Calculated properties

Ir_Pd substitutional defect in amorphous Pd80Si20 (mean over sites) was studied in r2SCAN (remark: not checked against measurements; a learned potential made the glass; some hops don't start from their lowest state; some hops differ from the host atom's; sites were chosen for an easy hop of the host's atom), where its binding energy to a neighboring Pd vacancy (positive = attractive) equals -0.12 eV.